{"formula": "a Si dangling bond (backed by two C and one O) near the interface of SiO2 on 3C-SiC(001)", "case": "0.8 Å into the 3C-SiC from interface 1, total charge +1, reaction: Si-H + H in a bond of the channel → bare Si + H2", "xc": "HISS", "remark": "one path at one site in one model; the bonds that change differ from those named; an end point may not be fully relaxed; the same calculation in HSE06 missed its lab check", "reaction energy ΔEr (EFS − EIS) [eV]": 0.40}